Within r2SCAN meta-GGA, KZn4AsTe3 (#186) is found to have a crystal density of 5.14 g/cm^3, a decomposition energy ΔEd (compound minus competing phases) of 123 meV/atom and a cohesive energy Ec of 2.31 eV atom⁻¹.

Within r2SCAN meta-GGA, Ca2Pd2CuGe3 (Amm2) is found to have a crystal density of 6.16 g/cm^3, a decomposition energy ΔEd (compound minus competing phases) of 39 meV/atom, a cohesive energy Ec of 4.13 eV atom⁻¹ and a total density of states (TDOS) at EF of 0.49 per eV per atom.

Within r2SCAN meta-GGA, KGeClF2 (P21/m) is found to have a crystal density of 2.76 g/cm^3, a decomposition energy ΔEd (compound minus competing phases) of 52 meV/atom and a cohesive energy Ec of 3.80 eV atom⁻¹.

Within r2SCAN meta-GGA, ordered YIn0.5Al1.5 (#194) is found to have a crystal density of 4.84 g/cm^3, a decomposition energy ΔEd (compound minus competing phases) of 50 meV/atom, a cohesive energy Ec of 4.10 eV atom⁻¹ and a total density of states (TDOS) at EF of 0.57 per eV per atom.